First-principles data

Si4O5N2-covered Si(001), Si atom (bonded to 2 O at 1.65 to 1.68 Å, 1 N at 1.79 Å and 1 Si at 2.43 Å; 2.1 Å from the defect's centre; 1.5 Å into the amorphous Si4O5N2 from the interface) at an O vacancy with added H (charge +1; 0.1 Å into the Si from the interface) in a stack; HSE06 ΔSCF (remark: atoms' shifts narrowly missed their lab check; one small model of the interface; the frozen core made Si's shifts 12% too large in test molecules; includes this model's interface dipole); Si 2p binding energy shift with respect to the average in the interior of defect-free silicon 3.63 eV
a free-standing (111) film of 6 cation layers cut from polar orthorhombic (Pca21) HfO2, polar axis c, with 1 × (OH⁻ added on the positive face and H⁺ added on the negative face), doped with 1 Al for Hf and 1 interstitial H per 45 Å² cell, dopants in the middle layers; one-shot HSE06 on r2SCAN+rVV10 orbitals and geometries (remark: not checked against measurements; sensitive to the arrangement of H; the k-mesh can miss a band edge); ionization energy (IE) of the surface toward which the polarization points 7.31 eV; ionisation energy I of the surface with negative bound charge 6.99 eV; EA of the positively polarized surface 1.63 eV; Eea (negatively polarised face) 1.31 eV; calculated band gap (counting any surface states) 5.68 eV
one S atom on free-standing monolayer 1H-MoS2 with two S vacancies, one in each face and as close as they can be, at the transition state for permeation; r2SCAN+rVV10 (remark: bonds of the sheet break open; changing places with one of the sheet's atoms may be far easier); separation from the middle plane of the host sheet 0.00 Å; Bader effective charge of S -0.81 e; m_S within the PAW augmentation sphere 0.09 Bohr magnetons; shortest distance between the guest S and the Mo atoms of the sheet 2.20 Å; maximum displacement d_max of any atom in the sheet 0.56 Å; deformation energy E_def of the sheet 3.41 eV
first transition state for Si-N bond breaking in silicon nitride wet etching (cluster model Si(NH2)(OH)2-NH2, aqueous, H2O attack assisted by NH3), 3 further explicit waters, etchant at 1 mol/L, associative path; at this point: Si-O forms and H transfer; ωB97M-V/SMD//B3LYP-D4; Si-N WBO (bond to leaving group) 0.47; charge of the central Si in Knizia's intrinsic atomic orbital scheme 1.79 e; IAO partial charge of the leaving nitrogen atom -0.77 e; Wiberg index for the partially formed Si-O bond 0.21
a-InZnO (In:Zn = 1:1), O atom (bonded to 3 In and 1 Zn; 2.82 Å from the defect) at an O vacancy holding two H (charge 0; as two H on metals; the missing O was bonded to 3 In; nearest metals In at 1.9 Å, In at 2.3 Å, In at 2.4 Å, Zn at 3.2 Å and Zn at 3.3 Å); LAK on r2SCAN geometries (remark: such values missed their lab check; a learned potential made the glass; includes a lasting rearrangement of the glass); oxygen-17 quadrupolar coupling C_Q 2.76 MHz
Ga_i in amorphous TiO2, +3 charge state, Fermi level at the middle of the gap, averaged over supercells using the most stable site in each; DD-PBE0 on r2SCAN geometries (remark: not checked against measurements; a learned potential made the glass); solution energy relative to an isolated Ga atom -6.36 eV
N2OSi2 in Cmc2_1, aluminum-for-silicon substitution paired with a fluorine-for-oxygen substitution, charge -1, spin 1/2, about C1 symmetry, nucleus: Si with 1 O at 1.63 Å and 3 N at 1.71 to 1.73 Å, 3.1 Å from the atom with the most spin; HSE06 (remark: this charge is never the stable one; the isotropic part lacks core polarization); ²⁹Si principal hyperfine coupling constant (smallest in magnitude) -31.0 MHz; intermediate-magnitude principal value of the ²⁹Si hyperfine tensor -31.3 MHz; largest-magnitude principal value of the ²⁹Si hyperfine tensor -39.0 MHz
silicon (100) surface in the 2×1 reconstruction with one hydrogen atom at each end of every dimer, etch step (*Si)2(*SiH)Si• + CF4(g) → (*Si)2(*SiH)SiF + CF3(g) (the dangling bond taking F from CF4), 1.18 nm² supercell; HSE06-D3(BJ)//r2SCAN+rVV10 with a ωB97M-V cluster correction (remark: r2SCAN+rVV10 missed its lab check on barriers; semilocal DFT tends to lower or remove radicals' barriers); reaction barrier measured from the adsorbed initial state 1.66 eV; transition-state energy relative to the separated reactants 1.52 eV; backward activation energy Ea,b (adsorbed products as reference) 1.86 eV; overall reaction barrier, taken as the greatest climb from any state to a later one on the energy profile including desorption 1.66 eV
amorphous Ga-Zn oxide (Ga:Zn = 2:1), Ga atom (bonded to 4 O; 3.35 Å from the defect) at interstitial H (charge +1; as a hydroxyl; nearest metals Ga at 2.5 Å, Ga at 2.6 Å, Ga at 2.7 Å, Zn at 2.9 Å and Ga at 2.9 Å); r²SCAN (remark: such values missed their lab check; a learned potential made the glass; includes a lasting rearrangement of the glass); quadrupole interaction constant C_Q of the ⁷¹Ga nucleus 18.7 MHz; quadrupolar asymmetry parameter ηQ 0.76
one Ta adatom on strained Au(111) (εxx = εyy = +3%); r2SCAN+rVV10 (remark: a lower site may have been missed); shortest distance to an Au atom at the transition state of the lowest-barrier hop 2.48 Å; saddle-point height over the outermost atom of the clean surface, lowest-energy hopping path 1.47 Å; net Bader charge at the saddle point of the lowest-energy hopping path 1.34 e; unsigned Hirshfeld spin moment of the adatom in the transition state for the easiest hop 0.95 Bohr magnetons
amorphous Ta2O5 with 4.7 OH per nm², surface O atom (bonded to Ta; accepting an H bond from N; 0.4 Å below the adsorbate-free surface's top heavy atom) beside the adsorbed product of the step O-Zr(NMe2)3* + H2O → O-Zr(NMe2)2(OH)* + HNMe2 (earlier: Zr(NMe2)4 binds at O-H and loses NMe2 as HNMe2), coverage 0.79 per nm²; r2SCAN on r2SCAN+rVV10 geometries (remark: one small patch, and a learned potential made the glass; the surface is metastable, as it has a lower form; one NMe2 had taken a further hydrogen beforehand, which the equation doesn't show; the product may have lower forms); Bader atomic charge q(O) in the electronic ground state -1.02 e; Bader charge on O in the core-hole state, including the charge of the hole -0.61 e
MgO in Fm-3m, B on Mg's site next to interstitial H, charge +1, spin 1/2, about Cs symmetry, nucleus: O with 1 H at 1.15 Å and 5 Mg at 2.12 to 2.14 Å, 2.62 Å from the atom with the most spin; HSE06 (remark: this charge is never the stable one); smallest-magnitude principal value of the ¹⁷O hyperfine tensor -111 MHz; oxygen-17 hyperfine interaction tensor eigenvalue with the middle absolute value -111 MHz; largest-magnitude principal value of the ¹⁷O hyperfine tensor -190 MHz; core correction A1c to the ¹⁷O Fermi-contact hyperfine coupling 20.5 MHz
V_N–2F complex near the interface of Si3N4 on the polar GaN faces, 1.4 Å inside GaN from interface 1, Si3N4/GaN on the (0001) Ga face; HSE06 (remark: one site in one model; the defect moves or rebonds away from this site; not checked against measurements); total detachment energy of 2 F to free atoms at unchanged charge state +1 8.59 eV; total detachment energy of 2 F to free atoms at unchanged charge state 0 8.26 eV; binding energy relative to 2 free F atoms (positive if bound), Fermi level at the VBM of GaN 7.70 eV; energy released on binding 2 free F atoms, EF at mid-gap of GaN 8.59 eV
F_O in amorphous Ga-Zn oxide (Ga:Zn = 1:1), q = +1, F present as a fluoride ion with F–Ga 2.01 Å, F–Ga 2.01 Å, F–Zn 2.37 Å; r²SCAN (remark: a learned potential made the glass; a lower form exists); atoms-in-molecules (AIM) charge on that fluorine atom -0.81 e
HCOOH(ads) → HCOO(ads) + H(ads) on Mo(321) at a (CH3)3CN precoverage of 3.0 nm⁻², 1.67 nm² surface supercell; RPBE//rev-vdW-DF2 (remark: the layer rearranges into a lower form than its reference; the layer has a lower arrangement that the search missed; counts from the reactant's rearranged layer; the search may have missed a lower arrangement of the layer); barrier height from the adsorbed reactant to the transition state 0.82 eV
reaction Ir(cod)(Cp)* → Ir(Cp)* + cod* on Ir(111) precovered with 7.4 O per nm², 1.61 nm² cell, cod: 1,5-cyclooctadiene; optB88-vdW//rev-vdW-DF2 (remark: the same calculation in rev-vdW-DF2 missed its lab check on clean surfaces' barriers; DFT didn't follow the whole path); barrier height from the adsorbed reactant to the transition state 1.22 eV
AsNb in I4_1md, free-standing 2.95 nm thick (001) film, 20 atomic planes, different top and bottom terminations (top: Nb), 300 K, current flow in the better-conducting in-plane ⟨100⟩ direction; RPBE on rescaled r2SCAN geometries (remark: not checked against measurements); G_ball/W 7.62 G₀/nm; conductance per unit cross-section in the ballistic limit 0.199 ×10¹⁵ S/m²; ratio of ballistic conductance per cross-sectional area to that of the bulk 3.72; (σ/τ)/(σ/τ)_bulk at equal constant τ 2.83; majority-spin ballistic conductance fraction G_maj/(G_maj + G_min) 48 %
Ir-doped Ru(10-10) (one substitutional dopant, site 3.0 Å below the surface); rev-vdW-DF2; z(Ir) − z(top atoms of clean surface) -3.01 Å; deviation of the iridium atom from the regular lattice position 0.01 Å; closest iridium–ruthenium contact distance 2.66 Å; Bader effective charge of Ir -0.33 e; max. host atom displacement 0.02 Å
Ta(OH)Cl4 + H2O → Ta(OH)2Cl3 + HCl (gas-phase protonolysis); ωB97M-V//ωB97X-D3(BJ) (remark: this method missed its lab check on activation energies); activation enthalpy at 298 K relative to the separated reactants on the singlet surface -1.4 kJ mol⁻¹
wurtzite GaN in P63mc, Fe on Ga's site next to interstitial Be, charge +1, Cs symmetry, local vibrational mode: the 6th highest of 7, mostly of atoms other than the defect's Be, in a phonon gap; r²SCAN; kinetic energy distribution (KED) fraction for the more strongly contributing of 2 N atoms located 1.64 Å from the defect Be 0.40; fraction of the mode's kinetic energy on an N atom 1.64 Å from the defect's Be (smaller fraction of 2 such atoms) 0.39; fractional contribution of the defect's beryllium atom to the kinetic energy of the mode 0.05; mode KE fraction on one Ga (2.27 Å from defect Be) 0.04; mode KE fraction on one Ga (2.28 Å from defect Be) 0.04
parallel-plate capacitor of wurtzite-type Al0.67Sc0.33N(0001) with both Pt(111) plates grounded, 8 cation planes thick, ordered alloy with zigzag chains of the rarer cation, fcc Pt strained to fit the film, abrupt single-domain model, with Ru in place of the metal of the electrode's first plane at its top interface, polarized away from the top interface, planes counted from the interface that the polarization points away from; r2SCAN+rVV10 (remark: not checked against measurements; an electrode reconstructed); average cation charge from Bader analysis in cation layer 7 2.23 e; average cation charge from Bader analysis in cation layer 8 2.18 e
amorphous 1:1:2 indium-gallium-zinc oxide, Zn atom (bonded to 4 O; 3.48 Å from the defect) at an O vacancy with one H 3.7 Å away (charge -1; as H on metal; the missing O was bonded to 2 Ga and 1 Zn; the metals nearest to the vacant site are Zn at 1.4 Å, In at 1.9 Å, Zn at 2.3 Å, Ga at 3.0 Å and Zn at 3.3 Å); HSE06 on r2SCAN geometries (remark: such values missed their lab check; a learned potential made the glass; metals trap two of the electrons, and in HSE06 such forms are almost never as stable as charge +1); ⁶⁷Zn NQCC (C_Q) -16.2 MHz
gaseous InOBr, name: bromooxoindium; G0W0@ωB97X-D3(BJ)//ωB97X-D3(BJ) (remark: not checked against measurements); ionisation energy of occupied level 8, counted from the highest, degenerate levels grouped 28.1 eV
antiparallel AbC AccA stacking of a GaSe-prototype InS layer on a SnSe2 layer, sites labeled bottom to top, uppercase for anions and lowercase for cations, strained to the same lattice parameter; LDA (remark: not checked against measurements); interlayer spacing d (between the facing atomic planes) 2.875 Å; electrostatic potential jump from the vacuum below to the vacuum above 25.8 mV; interlayer shear mode (SM) frequency for rigid layers 15.4 cm-1; ω_LBM (rigid layers) 28.6 cm-1
bare AlN(10-10), ordered monolayer of the sulfonic acid C8H18O3S (R-SO3H → RSO3* + H*, R = octyl, H* on a surface anion), 2.59 molecules per nm², 2 per cell; r2SCAN+rVV10 on rev-vdW-DF2 geometries (remark: not checked against measurements); energy change per molecule on reaction of the gas with the uncoated surface (negative if energy is released) -5.79 eV
interstitial O in amorphous In-Zn-O with an In/Zn atomic ratio of 1/3, at a site where it rests at charge 0 as a peroxide ion, with O bonded to Zn at 1.94 Å, Zn at 2.09 Å, In at 2.42 Å, and O bonded to Zn at 2.01 Å, In at 2.16 Å, Zn at 2.50 Å; r²SCAN (remark: a learned potential made the glass; not checked against measurements, and a related check on crystals missed; a single hole may be bound too weakly; one site in one model); U_eff -0.12 eV
the gas-phase dissociative ionization e⁻ + Cu(acac)(NMe3) → Cu(NMe3)⁺ + acac + 2 e⁻, acac: acetylacetonato; PBE0-D3(BJ)//ωB97X-D3(BJ) (remark: not checked against measurements); thermochemical onset at 0 K 9.55 eV
interstitial H at the Σ5 (310)[001] symmetric tilt grain boundary in fcc Cu, GB area per H atom 0.20 nm², pulled perpendicular to the GB at 0 K with Poisson contraction suppressed, GBs spaced 12 Å apart in a 40-site bicrystal of minimum transverse size 3.6 Å, strain referred to the length L0 of the pure bicrystal; r²SCAN; Cu–Cu distance across the most strained bond at 0% strain 2.88 Å; largest void radius at 0% strain (measured to the nearest nucleus) 1.9 Å
4H-CSi, silver-for-silicon substitution, 4H polytype, charge 0, spin 3/2, on the hexagonal site of Si, about C3v symmetry, nucleus: Si with 4 C at 1.85 to 1.89 Å, 3.13 Å from the atom with the most spin, mean of 3 alike; PBEsol on HSE06 geometries; atomic spin population (Voronoi partitioning) 0.016 electrons
amorphous form of InGaZnO4, O atom (bonded to 1 In, 2 Ga and 1 Zn; to 1 In and 2 Ga without the defect; 3.10 Å from the defect) at an O vacancy with one H 2.3 Å away (charge -1; as H on metal; the missing O was bonded to 1 In and 2 Ga; the metals nearest to the vacant site are Ga at 1.5 Å, Zn at 1.6 Å, Zn at 2.3 Å, Ga at 2.5 Å and Ga at 3.0 Å); r²SCAN (remark: such values missed their lab check; a learned potential made the glass; metals trap two of the electrons, and in HSE06 such forms are almost never as stable as charge +1); oxygen-17 quadrupolar coupling C_Q 3.35 MHz; quadrupolar asymmetry parameter ηQ 0.43
germanium vacancy (V_Ge) in the vicinity of the Ge(001)-SiO2 interface, 0.8 Å into the Ge from interface 1, at a site bonded to 2 Ge + 2 O; r²SCAN (remark: one site in one model; includes a wider rearrangement of the stack; the carrier is trapped on other atoms nearby; not converged with the cell's size; the same calculation in HSE06 missed its lab check); E(0/-1) − EV, with EV of Ge 0.04 eV
monoclinic HfO2(001) on amorphous SiO2, Hf atom (bonded to 6 O at 2.04 to 2.17 Å; 2.2 Å from the defect's centre; 6.2 Å into the monoclinic HfO2 from the other interface) at an O vacancy (charge +1; spin moment 1 μB; 5.9 Å into the monoclinic HfO2 from the interface) in a stack; PBEsol ΔSCF on HSE06 geometries (remark: atoms' shifts narrowly missed their lab check; one small model of the interface; includes a move of the unpaired electrons, which photoemission may not show; the frozen core made Hf's shifts 21% too large in test molecules); final-state contribution to the Hf 4f core-level shift relative to the same atom without the defect -0.26 eV